Simulation summary

ZrAs2O7 (P21/c) was studied in r2SCAN, where its number of 4d electrons per zirconium atom in filled states equals 1.7, its mean energy of the filled zirconium 4d states measured from the valence band edge equals -3.08 eV, its number of 4s electrons per arsenic atom in filled states equals 0.5, its mean energy of the filled arsenic 4s states measured from the valence band edge equals -8.38 eV, its number of 4p electrons per arsenic atom in filled states equals 1.1 and its mean energy of the filled arsenic 4p states measured from the valence band edge equals -4.49 eV.